First-principles data

Al(C$_{2}$H$_{5}$)$_{2}$* + NiCl$_{2}$* → Al(C$_{2}$H$_{5}$)$_{2}$Cl* + NiCl* on Ni$_{2}$Al$_{3}$(10$\bar{1}$1) (Al termination) / optB88-vdW//rev-vdW-DF2 (remark: the same calculation in rev-vdW-DF2 missed its lab check; the saddle is only one stage's, and another may be higher; DFT didn't follow the whole path) / energy barrier measured from the isolated adsorbed reactants: 0.45 eV
gaseous CH2=CMeCOOMe, name: methyl methacrylate / binary-encounter-Bethe (BEB) theory on G0W0 levels//ωB97X-D3(BJ) (remark: not checked against measurements) / σ$_{ion}$ (total, electron impact, 100 eV): 15.4 Å² / σ$_{ion}$ (total, electron impact, 200 eV): 12.6 Å² / σ$_{ion}$ (total, electron impact, 500 eV): 7.55 Å² / σ$_{ion}$ (total, electron impact, 1000 eV): 4.62 Å²
bare Al(111), ordered monolayer of the phosphonic acid C11H26NO3P (R-PO(OH)2 → RPO3H* + ½ H2, R = 11-aminoundecyl) / BEEF-vdW on rev-vdW-DF2 geometries (remark: not checked against measurements; a thicker slab binds a little more weakly; a small difference, which magnifies errors) / energy change per molecule added on taking the packing density from 3.63 to 4.15 per nm² (negative if energy is released): -2.3 eV / energy change per molecule added on taking the packing density from 4.15 to 4.84 per nm² (negative if energy is released): -2.0 eV
bare GaN(10-10), ordered monolayer of the carboxylic acid C7H5F9O2 (R-COOH → RCOO* + H*, R = 1H,1H,2H,2H-perfluorohexyl, H* on a surface anion), 3.04 molecules per nm², 1 per cell / optB88-vdW on rev-vdW-DF2 geometries (remark: not checked against measurements) / average reaction energy per adsorbate (uncoated surface and gas as reference, negative = favourable): -4.34 eV
layered hexagonal (held flat) ZnO with Li on 4.17% of the cation sites and Y on 4.17% of the cation sites, stress-free, one quasi-random Zn44Li2Y2O48 cell / HSE06 on r2SCAN+rVV10 geometries (remark: not checked against measurements) / VBM relative to wurtzite, aligned at the anions: 0.00 eV / conduction band edge position relative to the wurtzite conduction band edge, aligned at the anions: 0.03 eV
a free-standing (111) film of 5 cation layers cut from polar orthorhombic (Pca21) HfO2, polar axis c, 1×2 cell, with 3 × (OH⁻ added on the positive face and H⁺ added on the negative face) per 90 Å² cell / r2SCAN+rVV10 (remark: not checked against measurements; sensitive to the arrangement of H) / vacuum level on the side the polarization points toward minus that on the opposite side: 1.00 eV
Si0.5Ge0.5(100)-(2×1), with one H on each dimer atom, N atom (in NH2; bonded to 2 H, and to Si of the surface) of reacted NH (turned into NH2 (with H from the slab, on Si)), coverage 0.82 per nm² / PBEsol ΔSCF on r2SCAN+rVV10 geometries (remark: one random arrangement of the alloy; other products may be lower) / N 1s BE (vs. E$_{vac}$ of the adsorbate-free surface, one-point calibration to experiment): 403.06 eV
HfS$_{2}$ (hafnium(IV) sulfide) [P$\bar{3}$m1], 1T polytype, shear on the (0001) plane along [$\bar{1}$100], all other stress components relaxed / r2SCAN+rVV10 (remark: not checked against measurements; the indices depend on the axes' setting, which may be turned 180° about c from the usual one) / engineering shear strain at peak shear stress: 12.2 %
clean Ag(111), Ti atom (in Cl3Ti; bonded to 3 Cl, and to 3 Ag of the surface) of the adsorbed product of the step TiCl4 → TiCl3* + Cl*, adsorbed at an areal density of 0.87/nm² / r2SCAN ΔSCF on r2SCAN+rVV10 geometries (remark: its lab check passed, but had no case like this; its calibration, in a metal, may not carry over; the product may have lower forms; less sure for a transition metal in a compound) / BE(Ti 2p3/2) relative to the Fermi edge with single-line experimental calibration: 455.32 eV
4H-carborundum, Re$_\text{Si}$ center, 4H polytype, charge 0, spin 1/2, on the hexagonal site of Si, about Cs symmetry, nucleus: Si with 4 C at 1.88 to 1.89 Å, 3.13 Å from the atom with the most spin / r2SCAN on HSE06 geometries (remark: a mean over unlike nuclei or directions) / atomic spin population (Voronoi partitioning): 0.018 electrons
a Si dangling bond (backed by two Si and one O) near the interface of HfO2 on Si(001), 0.6 Å into the Si from interface 2, the lower (001) face of Si against HfO2, total charge -1, reaction: Si-H → bare Si + H in a nearby bond / r²SCAN (remark: one path at one site in one model; a carrier stays in the bands, so the reacting atoms have another charge; the same calculation in HSE06 missed its lab check) / forward activation energy: 2.58 eV / reverse activation energy: 0.49 eV / reaction energy: 2.09 eV
rhombohedral dibismuth triselenide [R$\bar{3}$m], Nb$_\text{Bi}$ center / r2SCAN+rVV10 / QTAIM charge of the Nb atom with the defect in the +2 charge state: 1.80 e / QTAIM charge of the Nb atom with the defect in the +1 charge state: 1.67 e
reaction HBr* → Br* + H* on Al-terminated D023-ZrAl$_{3}$(110) / optB88-vdW//rev-vdW-DF2 (remark: not checked against measurements) / reaction energy relative to isolated adsorbed species, without coadsorbate interactions: -1.94 eV
hydroxylated α-cristobalite SiO$_{2}$(101) surface with a single-silanol density of 4.9 OH/nm², etch step (*O)2(*S)SiF + HF(g) + NH3(g) → (*O)(*S)SiF2 + *OH + NH3(g) (HF breaking the Si-O back bond, with NH3 as the proton's relay; S in place of one of the site's O neighbours), 1.63 nm^2 surface supercell / ωB97M-V//r2SCAN+rVV10 (remark: r2SCAN+rVV10 missed its lab check on barriers; a higher saddle may lie on the way; the product is barely a minimum; the saddle covers only a later part of the step; the saddle covers only part of the step) / backward barrier from the adsorbed product state: 0.02 eV
unsaturated bond on a Si atom bonded to three C atoms, close to the interface of SiO$_{2}$ on 4H-SiC(1$\bar{1}$00), 0.2 Å into the 4H-SiC from interface 1, total charge 0, reaction: Si• + H2O → Si-OH + H / HSE06 (remark: one path at one site in one model; the products have a lower arrangement; not checked against measurements) / final-state energy on the reaction path, measured from the unreacted neutral dangling bond and isolated H$_{2}$O: 0.41 eV
aqueous cleavage of the Si-N bond of Si(OPO(OH)2)(OH)2-NHSiH3 (a cluster model of nitride in phosphoric acid) by OH⁻ with N(CH3)4⁺, 1 M pre-complexed etchant, +3 explicit H2O, associative route / ωB97M-V/SMD//B3LYP-D4 (remark: this method missed its lab check) / electronic complexation energy (reactant complex minus separated reactants): -175.5 kJ/mol / electronic energy of the first saddle point (Si–O bond making with H transfer) relative to the separated-reactant asymptote: -123.8 kJ/mol / electronic energy ΔE of the addition intermediate referenced to the free reactants: -189.8 kJ/mol / second-step (Si–N bond scission) transition-state electronic energy relative to the reactants at infinite separation: -176.7 kJ/mol / electronic energy of the product complex relative to the isolated reactants: -212.2 kJ/mol